Simulation summary

[HSE06 (relaxed in HSE06)] H at an interstitial site in amorphous In-Mg oxide (In:Mg = 5:1 at. ratio) (remark: a learned potential made the glass; probably too shallow; leaves out levels buried in the valence band): standard deviation over sites of the filled Kohn-Sham level of H (charge -1) = 0.19 eV